DFT results

Compound & Space group & Case & Theory & Remark & Result \\
\hline
trigonal Ba₃ZnNb₂O₉ & P3̄m1, trigonal & O vacancy defect, site 6i at 0.17 0.83 0.68 & HSE06 & further charges may be stable & (+2/+1) double donor level above the valence band 3.67 eV; (+2/+1) double donor level below the conduction band 0.68 eV; (+1/0) donor level above the valence band 3.78 eV; (+1/0) donor level below the conduction band 0.57 eV \\
BaGeTeO6 & P312 & Cr on Te's site & r2SCAN with HSE06 band edges & - & (+2/+1) double donor level above the valence band 0.79 eV; (+2/+1) double donor level below the conduction band 4.24 eV; (+1/0) donor level above the valence band 0.90 eV; (+1/0) donor level below the conduction band 4.13 eV; (0/-1) acceptor level above the valence band 2.46 eV; (0/-1) acceptor level below the conduction band 2.57 eV \\
cubic La₃Cu₃Sb₄ & I4̄3d, cubic & Mg dopant on a La site & HSE06 & - & (0/-1) acceptor level above the valence band 0.02 eV; (0/-1) acceptor level below the conduction band 0.51 eV \\
Ba2SrO3 & Immm & O vacancy, site 4j at 0.5 0 0.15 & DD-RSH-CAM & further charges may be stable & (+2/+1) double donor level above the valence band 2.96 eV; (+2/+1) double donor level below the conduction band 1.93 eV \\
SrVO2(SeO3)F & Pbca & Ni on V's site & DD-RSH-CAM & - & (-2/-3) triple acceptor level above the valence band 5.57 eV; (-2/-3) triple acceptor level below the conduction band 0.77 eV \\
columbite-type MgNb₂O₆ & - & Mg vacancy defect & HSE06 & further charges may be stable & (+1/-2) transition level above the valence band 1.47 eV; (+1/-2) transition level below the conduction band 3.84 eV \\
rhombohedral ordered ZnSe₀.₇₅S₀.₂₅ & R3m, rhombohedral & S interstitial & HSE06 & - & (+1/0) donor level above the valence band 0.17 eV; (+1/0) donor level below the conduction band 2.30 eV; (0/-2) transition level above the valence band 2.45 eV; (0/-2) transition level below the conduction band 0.02 eV \\
fischesserite (Ag₃AuSe₂) & - & H at an interstitial site & HSE06 & - & (+1/0) donor level above the valence band 0.89 eV; (+1/0) donor level below the conduction band 0.00 eV \\
chalcopyrite BeGeP₂ & - & antisite P on the Ge sublattice & r2SCAN with HSE06 band edges & further charges may be stable & (+1/0) donor level above the valence band 1.48 eV; (+1/0) donor level below the conduction band 0.14 eV \\
HfSiO4 & I41/amd & B on Si's site next to P on Si's site & PBE0 & - & (+2/+1) double donor level above the valence band 0.75 eV; (+1/0) donor level above the valence band 1.32 eV; (0/-2) transition level above the valence band 6.37 eV \\
MgZrN2 & R-3m & interstitial H & HSE06 & - & (+1/0) donor level above the valence band 2.04 eV; (+1/0) donor level below the conduction band 0.00 eV \\
orthorhombic Ba₂BiInSe₅ & Cmc2₁, orthorhombic & Ba vacancy defect, site 4a at 0 0.13 0.37 & r2SCAN+rVV10 with HSE06 band edges & further charges may be stable & (+2/-2) transition level above the valence band 0.51 eV; (+2/-2) transition level below the conduction band 1.27 eV \\
anatase TiO2 & I41/amd & N on O's site next to Y on Ti's site & r²SCAN & N_O–Y_Ti(+6) may not be converged; N_O–Y_Ti(+4) has rearranged away from the named sites; N_O–Y_Ti(+4) may not be converged; the host may rearrange around N_O–Y_Ti(+4); the host may rearrange around N_O–Y_Ti(+6) & (+6/+4) transition level above the valence band 0.49 eV \\
tetragonal Sr₃Te₂S & I4/mmm, tetragonal & S interstitial & r2SCAN+rVV10 with HSE06 band edges & further charges may be stable & (0/-2) transition level above the valence band 2.06 eV; (0/-2) transition level below the conduction band 0.44 eV \\
rhombohedral ScRhF₆ & R3̄, rhombohedral & F vacancy defect & r2SCAN with HSE06 band edges & - & (+1/0) donor level above the valence band 1.63 eV; (+1/0) donor level below the conduction band 2.69 eV; (0/-1) acceptor level above the valence band 3.68 eV; (0/-1) acceptor level below the conduction band 0.65 eV \\
scheelite-type SrMoO₄ & - & Mo vacancy defect & r2SCAN with HSE06 band edges & - & (+2/+1) double donor level above the valence band 1.28 eV; (+2/+1) double donor level below the conduction band 3.96 eV; (+1/-1) transition level above the valence band 3.12 eV; (+1/-1) transition level below the conduction band 2.12 eV \\
monoclinic Rb₄ThMo₄O₁₆ & C2/c, monoclinic & N dopant on an O site, site 8f at 0.06 0.44 0.37 & r2SCAN with HSE06 band edges & further charges may be stable & (+3/+2) triple donor level above the valence band 0.24 eV; (+3/+2) triple donor level below the conduction band 4.91 eV; (+2/+1) double donor level above the valence band 1.25 eV; (+2/+1) double donor level below the conduction band 3.89 eV; (+1/-1) transition level above the valence band 2.11 eV; (+1/-1) transition level below the conduction band 3.04 eV \\
cubic Cd₃BeS₄ & P4̄3m, cubic & antisite S on the Cd sublattice & HSE06 & further charges may be stable & (0/-2) transition level above the valence band 1.97 eV; (0/-2) transition level below the conduction band 0.78 eV \\
Ba2BiTaO6 & C2/m & O vacancy, site 8j at 0.03 0.27 0.31 & DD-RSH-CAM & further charges may be stable; The perfect crystal gains by a distortion that a defect or a carrier set off in another calculation, so it is probably unstable at 0 K, and these numbers are for the undistorted form & (+2/0) transition level above the valence band 2.61 eV; (+2/0) transition level below the conduction band 1.62 eV \\
chalcopyrite-ordered GaSb₀.₅As₀.₅ & - & As vacancy defect & r2SCAN+rVV10 with HSE06 band edges & - & (+1/-1) transition level above the valence band 0.26 eV; (+1/-1) transition level below the conduction band 0.81 eV \\
tetragonal AgBSe₂ & I4̄2d, tetragonal & H at an interstitial site & HSE06 & - & (+1/-1) transition level above the valence band 0.77 eV; (+1/-1) transition level below the conduction band 1.85 eV \\
HgIn4P4S & R3m & Ni on In's site, site 3a at 0 0 0.4 & HSE06 & - & (0/-1) acceptor level above the valence band 0.35 eV; (0/-1) acceptor level below the conduction band 0.82 eV \\
cubic Ca₂NF & Fd3̄m, cubic & F interstitial & r2SCAN with HSE06 band edges & - & (0/-1) acceptor level above the valence band 0.75 eV; (0/-1) acceptor level below the conduction band 2.25 eV \\
cubic ZnSc₂S₄ & Fd3̄m, cubic & antisite Zn on the Sc sublattice & r2SCAN with HSE06 band edges & - & (+1/0) donor level above the valence band 0.10 eV; (+1/0) donor level below the conduction band 1.47 eV; (0/-1) acceptor level above the valence band 0.24 eV; (0/-1) acceptor level below the conduction band 1.33 eV \\